DFT results

(ethylcyclopentadienyl)(pyrrolyl)ruthenium adsorbed on a full inhibitor layer of (dimethylamino)trimethylsilane (bound by SiMe3(NMe2) + H* → SiC3H9* + C2H7N; 2.8 per nm²) on a-SiO2 with a surface OH coverage of 4.1 per nm² (surface cell area 1.45 nm², p = 10 Pa) was studied in transition-state theory on optB88-vdW//r2SCAN+rVV10 (remark: not checked against measurements; one patch of a glass that a learned potential made; the slab has a lower form; with estimated vibrations), where its log10 of the equilibrium fractional coverage by the intact molecule, ignoring reactions (250 °C) equals -6.7.
Mo(CO)6 adsorbed on a full inhibitor layer of butanoic acid (bound by nPrCOOH → C4H7O2* + ½ H2; 5.6 per nm²) on TiN(100) (clean surface) (surface cell area 1.78 nm²) was studied in rev-vdW-DF2//r2SCAN+rVV10 (remark: not checked against measurements), where its molecular adsorption energy (negative if bound) equals -0.37 eV.
Within transition-state theory on ωB97M-V//r2SCAN+rVV10, the reaction C5H9O2* + H2O → tBuCOOH + OH* at a full inhibitor layer of pivalic acid (bound by tBuCOOH + OH* → C5H9O2* + H2O; 3.3 per nm²) on a-HfO2 with a surface OH coverage of 6.7 per nm² (surface cell area 1.19 nm², p = 10 Pa) (remark: r2SCAN+rVV10 missed its lab check on layers' densities and losses; one patch of a glass that a learned potential made) is found to have a Arrhenius activation energy of desorption of the gaseous product (250 °C) of 0.95 eV and a log10 of the rate constant of desorption of the gaseous product in s⁻¹ (250 °C) of 9.7.
Tris(tert-butoxy)(hydroxy)silane adsorbed on a full inhibitor layer of butanethiol (bound by BuSH → C4H9S* + ½ H2; 6.1 per nm²) on clean W(110) (surface cell area 1.48 nm²) was studied in r2SCAN+rVV10 (remark: not checked against measurements), where its molecular adsorption energy (negative if bound) equals -0.63 eV.
The reaction C8H20NSi* → CH2* + C7H18NSi* at a full inhibitor layer of (tert-butyl)(dimethylamino)dimethylsilane (bound by SiMe2(tBu)(NMe2) → SiC8H20N* + ½ H2; 1.9 per nm²) on clean Ru(0001) (surface cell area 1.57 nm²) was studied in optB88-vdW//r2SCAN+rVV10 (remark: r2SCAN+rVV10 missed its lab check on layers' densities and losses; other bonds change too), where its activation barrier equals 0.53 eV.
Within transition-state theory on rev-vdW-DF2//r2SCAN+rVV10, the reaction [C6H6N]* + Hf(OiPr)4 → OiPr* + [C6H6N]Hf(OiPr)3 (Hf(OiPr)4 = tetraisopropoxohafnium) at a full inhibitor layer of aniline (bound by aniline → C6H6N* + ½ H2; 5.4 per nm²) on bare Cu(111) (1.48 nm² cell, gas at 10 Pa) (remark: not checked against measurements; a surface atom is drawn up, over an unknown barrier; an inhibitor lifts off the surface, over an unknown barrier; an unconfirmed saddle; with estimated vibrations) is found to have a log10 of the rate constant of the reaction from the adsorbed state in s⁻¹ (250 °C) of -3.2.